Simulation summary

Within PBEsol, Ti6Al3C2N in P6322 is found to have an atomic volume of 13.4 Å^3/atom. Within PET-OMat-S (machine-learned potential), TiMnIrNi in No. 131 is found to have an incompressibility of 168 GPa. HfNi6Ge6 in P6/mmm was studied in PBEsol, where its atomic volume equals 13.1 Å^3/atom. Nb2Os3Sn2 in No. 160 (-3% uniaxial deformation along [0001]) was studied in r2SCAN, where its mean lateral strain ε_lat equals 0.858 %.